Calculated properties

Formula; Symmetry; Case; Theory; Remark; Result
H₂O + Si(OH)₂(NHSiH₃)₂ → SiH₃(NH₂) + Si(OH)₃(NHSiH₃) (in water); -; undissociated molecules at 1 mol/L in pure water, no explicit solvent; LC-ωPBE-D3(BJ)/SMD//B3LYP-D4; checked against only a few measurements; free energy of reaction ΔGr (T = 25 °C) -30.7 kJ/mol
SiHF₃_ad → SiHF₂_ad + F_ad on PtSi (011) (Si-terminated, axes b < a < c); -; -; rev-vdW-DF2; not checked against measurements; reaction energy with each species adsorbed separately -0.96 eV
bare NiAl(110) surface; -; Ti atom (bonded to 4 O, and to Ni of the surface) of intact adsorbed Ti(OMe)4, coverage 1.08 per nm²; RPBE ΔSCF on r2SCAN+rVV10 geometries; "its lab check passed, but had no case like this; its calibration, in a metal, may not carry over; less sure for a transition metal in a compound"; Ti 2p3/2 core-electron binding energy (CEBE) from EF on a scale anchored to one measured line 455.43 eV
W_4 cluster on the clean MgO(100) surface; -; unreacted with the surface; HSE06+D3(BJ)//r2SCAN+rVV10; "the same calculation in r2SCAN+rVV10 missed its lab check; the program warned about an electronic state; the flat form isn't level"; energy of the heaped or upright form less the flat-lying form 0.70 eV
adsorbate-free Ru(0001); -; "loss peak (mostly the C-H stretch of CH3 bonded to N; the 2nd highest in wavenumber of 3 such) in the infrared difference spectrum (after less before, reacting groups only, field normal to the surface, 20 cm-1 line width) of the step NMe2* + H* → HNMe2 (earlier: HNMe2 dissociates at a bond to H), 1.0 nm² cell"; r2SCAN+rVV10; "not checked against measurements; the product may have lower forms"; integrated IR intensity of a single line as high as the loss peak, per cell 8.6 km/mol
CuInP₂S₆ (monolayer, structure type CuInP₂S₆); -; at +4% biaxial strain, relaxed from a polar start, dipole pointing up; r²SCAN; not checked against measurements; "vacuum-aligned VBM (upper-side vacuum) -6.156 eV; conduction band minimum relative to the top vacuum level -4.564 eV"
stepped Rh(211) with one Rh atom at a depth of 2.2 Å replaced by O; -; O relaxes off the site; rev-vdW-DF2; "this method missed its lab check on pure metals; metastable, as the impurity lies over 1 eV lower away from the site"; "substitution energy of O for Rh (O referenced to gas-phase H₂O minus H₂, Rh to solid Rh) 3.31 eV; energy change on moving the impurity to this site from an equivalent site 4.5 Å below the surface -0.30 eV"
the reaction Ni(cyclo[C(CHCH3)CHCHCHCH])(EtCp)* → Ni(EtCp)* + cyclo[C(CHCH3)CHCHCHCH]* on Si-terminated NiSi2(111); -; -; rev-vdW-DF2; this method puts whole depositions too far uphill; reaction energy with each species adsorbed separately -1.91 eV
clean C54-TiSi₂(001); -; "surface Si atom (bonded to 2 Si and 4 Ti, and to Si of the adsorbate; 0.1 Å above the adsorbate-free surface's top heavy atom) beside reacted SiHCl3 (split into Cl2HSi (on Si and Ti) and Cl (on Ti)), coverage 0.64 per nm²"; PBEsol ΔSCF on r2SCAN+rVV10 geometries; "its lab check passed, but had no case like this; the thin slab distorts; the surface is metastable, as it has a lower form; other products may be lower"; "Si 2p3/2 core-electron binding energy (CEBE) from EF on a scale anchored to one measured line 99.55 eV; XPS chemical shift of Si 2p3/2 from the substrate component 0.39 eV"
the gas-phase dissociative ionization e⁻ + SnH2F2 → SnHF2 + H⁺ + 2 e⁻; -; -; ωB97M-V//ωB97X-D3(BJ); not checked against measurements; thermochemical threshold at 0 K 16.53 eV
an isolated pair of neutral Br and Ag atoms; -; lowest electronic state found, relative to the separate atoms; scalar-relativistic LDA; not checked against measurements; "interatomic potential at 0.7 Å 792.6 eV; interatomic potential at 0.8 Å 486.4 eV; interatomic potential at 0.9 Å 296.2 eV; interatomic potential at 1 Å 179.9 eV; interatomic potential at 1.1 Å 110.5 eV; interatomic potential at 1.2 Å 68.50 eV"
gaseous TiF4(PH3)⁺; -; doublet, in loosely held pieces, cation of: tetrafluoro(phosphine)titanium; ωB97X-D3(BJ); -; zero point energy (ZPE) 0.973 eV
an extra Cd atom in hydrogenated amorphous silicon carbonitride (SiCN:H) with 39% H; -; charge +2, mean over cells' lowest sites; r²SCAN; the glass is a bond-switching model; "Bader charge of Cd 1.06 e; total magnetisation 0 Bohr magnetons"
SiHBr₃ on W(110); -; -; r2SCAN+rVV10//rev-vdW-DF2; "the same calculation in rev-vdW-DF2 missed its lab check on binding energies; some starts fell apart, so it may be short-lived"; "adsorption Gibbs free energy ΔG_ads(T, p) at T = 200 °C and p = 10 Pa, harmonic approximation 0.21 eV; adsorption Gibbs free energy ΔG_ads(T, p) at T = 300 °C and p = 10 Pa, harmonic approximation 0.46 eV; adsorption Gibbs free energy ΔG_ads(T, p) at T = 400 °C and p = 10 Pa, harmonic approximation 0.71 eV"
perovskite-phase SrTiO₃ with Ba occupying 4 of the Sr sites in 8 formula units; -; one quasi-random cell, (001) film at +3% biaxial strain, space group Ama2, pseudocubic axes a ≤ b, single domain at 0 K and fixed strain; r2SCAN+rVV10 with PBEsol's Born charges and ε∞; "this method missed its lab check; for one orientation of the dopants; the cell is polar, so this may be a frozen ferroelectric's response; omits the quantum motion that keeps real SrTiO3 non-polar"; "effective dielectric constant perpendicular to the film plane over a ±1 MV/cm field range 65.7; induced OOP polarization at a bias field of 1 MV/cm 5.73 μC cm⁻²; stored energy density at an out-of-plane field of 1 MV/cm 2.82 J/cm³"
Zr₂Ag; I4/mmm; r2SCAN structure; HSE06; -; ⟨vF⟩ 5.91 ×10⁵ m/s
bare TiN(100) surface; -; ethanethiol adsorbed, 1.16 nm² cell; transition-state theory on optB88-vdW//r2SCAN+rVV10; not checked against measurements; "Arrhenius activation energy for molecular desorption (250 °C) 0.74 eV; log10 of the rate coefficient for molecular desorption in s⁻¹ at 150 °C 7.6; log10 of the rate coefficient for molecular desorption in s⁻¹ at 250 °C 9.3; log10 of the rate coefficient for molecular desorption in s⁻¹ at 350 °C 10.4; log10 of the rate coefficient for molecular desorption in s⁻¹ at 450 °C 11.2"
a-Ta₂O₅ slab with 4.7 surface OH per nm²; -; "reaction [C5H7O2]* + Hf(NMe2)4 → NMe2* + [C5H7O2]Hf(NMe2)3* (Hf(NMe2)4 = tetrakis(dimethylamido)hafnium) at a full inhibitor layer of acetylacetone (enol) (bound by Hacac + OH* → C5H7O2* + H2O; 3.1 per nm²), less one molecule per cell,, 1.27 nm² cell"; HSE06-D3(BJ)//r2SCAN+rVV10; "not checked against measurements; one patch of a glass that a learned potential made; other bonds change too; the slab has a lower form"; energy of the adsorbed products relative to the separated reactants -2.02 eV
a-HfO₂ slab with 6.7 surface OH per nm²; -; "MoO2Cl2 adsorbed on a full inhibitor layer of (dimethylamino)trimethylsilane (bound by SiMe3(NMe2) + H* → SiC3H9* + C2H7N; 2.5 per nm²), 1.19 nm² cell"; rev-vdW-DF2//r2SCAN+rVV10; "not checked against measurements; one patch of a glass that a learned potential made"; energy of molecular adsorption, with negative values meaning bound -0.83 eV
copper; Fm3̄m; in shear on (111) along [-1-12], other stresses relaxed; GGA-PBEsol; "not checked against measurements; in r2SCAN an instability sets in before the peak"; engineering shear strain γm corresponding to the stress maximum 28 %
gas-phase reaction Ga(Me-amd)3 + H2O → Ga(OH)(Me-amd)2 + HMe-amd; -; Me-amd: N,N'-dimethylacetamidinato; ωB97M-V//PBE0-D3(BJ); "not checked against measurements; the saddle lies below the separated products; the reactants first form a complex; the barrier from the reactants' complex may be much higher"; "one-step activation enthalpy at 298 K relative to the separated reactants -50.9 kJ/mol; one-step Gibbs activation energy at 298 K and 1 bar with respect to the free reactants 12 kJ/mol; one-step Gibbs activation energy at 500 K and 1 bar with respect to the free reactants 52 kJ/mol; one-step Gibbs activation energy at 700 K and 1 bar with respect to the free reactants 91 kJ/mol"
a-Al₂O₃ slab with 7.2 surface OH per nm²; -; "H2 adsorbed on a full inhibitor layer of ethanethiol (bound by EtSH + OH* → C2H5S* + H2O; 4.5 per nm²), 1.11 nm² cell"; rev-vdW-DF2//r2SCAN+rVV10; "r2SCAN+rVV10 missed its lab check on layers' densities and losses; one patch of a glass that a learned potential made; the slab has a lower form"; energy of molecular adsorption, with negative values meaning bound -0.05 eV
α-quartz silicon(IV) oxide; -; Ptᵢ defect, net spin 0 μB at charge 0 and 1 μB at charge -1; r²SCAN; one charge is never the lowest (negative U); "generalized coordinate change ΔQ, charge states 0/-1 10.26 amu^½ Å; maximum atomic displacement between charge states 0 and -1 0.61 Å"
one Ga atom on defect-free freestanding single-layer 1T-ZrS₂; -; at the transition state for passing through; r2SCAN+rVV10; -; "d⊥ from the sheet mid-plane 0.21 Å; Bader charge of Ga 0.93 e; shortest gallium–sulfur distance 2.18 Å; shortest gallium–zirconium distance 2.56 Å; E_def of the sheet 4.69 eV"
monoclinic (P21/c) ZrO2 with Y on 6.25% of the cation sites and compensating vacancies on 1.56% of the O sites; -; clamped to the polar phase's (001) plane at -2% biaxial strain, in its own lowest orientation, one quasi-random Zr30Y2O63 cell; HSE06 on r2SCAN+rVV10 geometries; not checked against measurements; computed electronic band gap (counting any defect levels) 5.2 eV
non-crystalline In–Ga–Zn oxide with [In]:[Ga]:[Zn] = 1:2:1; -; "Ga atom (bonded to 4 O; 3.49 Å from the defect) at an O vacancy (charge +2; the missing O was bonded to 1 In and 2 Ga; nearest metals In at 1.8 Å, Ga at 1.9 Å, Ga at 2.2 Å, Ga at 3.5 Å and Zn at 3.7 Å)"; r²SCAN; "not checked against measurements; a learned potential made the glass; includes a lasting rearrangement of the glass; without the cell's charged background, about 0.2 eV higher per unit of positive charge; with the core hole its sign may differ"; "initial-state Ga 1s core-level binding energy shift relative to the Ga average in the defect-free film -0.03 eV; initial-state gallium 1s core-electron binding energy minus that of the same atom without the defect 0.10 eV"
gas-phase dissociative ionization e⁻ + RuEt(CO) → RuEt⁺ (rearranged) + CO + 2 e⁻; -; -; r2SCAN-D4//ωB97X-D3(BJ); not checked against measurements; thermochemical threshold at 0 K 9.45 eV
diamond cubic elemental silicon; Fd3̄m; N_Si-Nᵢ associate, charge 0, C2 symmetry, local vibrational mode: the highest of 4, shared by the defect's N and N; r²SCAN; -; ¹⁴N → ¹⁵N isotope shift of the harmonic frequency with both defect N atoms substituted -22.8 1/cm
non-crystalline In–Ga–Zn oxide with [In]:[Ga]:[Zn] = 2:3:1; -; "O atom (bonded to 2 In and 1 Zn; 3.57 Å from the defect) at an O vacancy holding one H (charge +1; as H on metal; the missing O was bonded to 2 In and 1 Ga; nearest metals Ga at 1.7 Å, In at 2.1 Å, In at 3.3 Å, In at 3.5 Å and Ga at 3.6 Å)"; HSE06 on r2SCAN geometries; "such values missed their lab check; a learned potential made the glass"; ¹⁷O C_Q 4.11 MHz
4H-SiC(0001), with one H on each top Si atom, after adsorbing 6.1 HF per nm²; -; 0.98 nm² cell; HSE06//r2SCAN+rVV10; "a rebuilt layer, which a real surface needn't reach; on the hexagonally stacked one of this polytype's two terraces; r2SCAN+rVV10 missed its lab check on level shifts"; "valence band maximum of the slab's upper half relative to vacuum -7.71 eV; LUMO level of the upper half of the slab relative to vacuum -3.89 eV"
indium gallium zinc oxide; P2/m; Zn_Ga defect, with its cations ordered, in its lowest form at each charge; HSEsol; not checked against measurements; "minimum principal component of the elastic dipole tensor, charge state -1, Fermi level at the valence band maximum (positive for expansion) -0.6 eV; P2 (principal elastic dipole components ordered P1 ≤ P2 ≤ P3, positive = expansive), q = -1, EF = E_VBM 2.9 eV; highest elastic dipole principal value for the defect with charge -1, Fermi level at the top of the valence band (expansion positive) 5.4 eV"
porous OSG (SiCOH) network of composition Si₂₇C₁₈O₄₅H₅₄ with three Si atoms for every two methyl groups; -; reaction Si-CH3 + H2O → Si-OH + CH4 of one molecule with one Si-CH3 bond, at one 1.84 Å bond picked as typical, with the attacked Si bonded to 3 O and 1 C, and the leaving C to 3 H and 1 Si at angles of 111°, 111° and 112° to the bond, at the transition state; r2SCAN+rVV10; the glass is a bond-switching model; "wavenumber of the imaginary mode with the remaining glass immobilised 1131 1/cm; Si(attacked)–C(leaving) distance 2.19 Å; d(Si–O) between the attacked atom and the O from the molecule 1.84 Å; O–H distance (O from the molecule, H the transferred atom) 1.23 Å; distance between the leaving C and the transferred H 1.35 Å"